Calculated properties

When the model's 51 O atoms bonded to three Hf in the amorphous HfO2 in a stack of HfO<sub>2</sub>/Si(001) interface is calculated with PBEsol on HSE06 geometries (remark: atoms' shifts narrowly missed their lab check; one small model of the interface), the average initial-state oxygen 1s core-level binding energy shift with respect to the mean line position within the amorphous HfO<sub>2</sub> is -0.06 eV, the lowest value of the initial-state O 1s core-level shift (CLS) with the mean line inside the a-HfO<sub>2</sub> layer taken as zero is -0.55 eV and the maximum initial-state O 1s XPS chemical shift, measured from the mean peak position inside the amorphous HfO<sub>2</sub> is 0.51 eV.
We ran r2SCAN on the 11 O atoms (those within 4 Å of the defect) at interstitial H (charge -1; as H on metal; nearest metals Zn at 1.6 Å, In at 1.8 Å, In at 3.0 Å, Ga at 3.2 Å and In at 3.2 Å) in amorphous In-Ga-Zn oxide (In:Ga:Zn = 4:1:1) (remark: not checked against measurements; a learned potential made the glass; usually not the lowest form at this charge; without the cell's charged background, about 0.2 eV higher per unit of positive charge) and found that its average initial-state O 1s core-level binding energy shift relative to the same atoms in the defect-free structure is -0.18 eV.